Simulation summary

Compound, Space group, System, Method, Cell length a [Å], Cell parameter along the c axis [Å], ⟨d⟩ from the doped site to its 3 NNs [Å], ΔV_atom/V_atom [%]
MgO₆Sb₂, "P4₂/mnm, #136", "oxygen-site fluorine (F(O)) (site 1 of 2), substituted fraction x = 1/24", r2SCAN, 4.697, 9.352, 2.156, 2.212